Calculations on a Ga atom (bonded to 4 O; 3.83 Å from the defect) at interstitial H (charge -1; as a hydroxyl; nearest metals Ga at 2.4 Å, In at 2.5 Å, Zn at 2.7 Å, In at 2.9 Å and In at 3.0 Å) in low-density non-crystalline InGaZnO4 (mass density 4.75 g/cm³) with r2SCAN (remark: not checked against measurements; a learned potential made the glass; metals trap two of the electrons, and in HSE06 such forms are almost never as stable as charge +1; without the cell's charged background, about 0.2 eV higher per unit of positive charge; with the core hole its sign may differ) yield an initial-state Ga 1s core-level binding energy shift relative to the Ga average in the defect-free film of -0.11 eV and a Ga 1s binding energy shift without final-state effects, relative to the same atom in the absence of the defect of 0.06 eV.
Calculations on a Ga atom (bonded to 4 O; to 5 O without the defect; 2.30 Å from the defect) at an O vacancy holding one H (charge +1; as H on metal; the missing O was bonded to 4 Ga; nearest metals Ga at 1.8 Å, Ga at 2.1 Å, Ga at 2.2 Å, Ga at 2.3 Å and Ga at 3.4 Å) in a-Ga2O3 with r2SCAN (remark: not checked against measurements; a learned potential made the glass; without the cell's charged background, about 0.2 eV higher per unit of positive charge; with the core hole its sign may differ) yield an initial-state Ga 1s core-level binding energy shift relative to the Ga average in the defect-free film of 0.41 eV and a Ga 1s binding energy shift without final-state effects, relative to the same atom in the absence of the defect of 0.35 eV.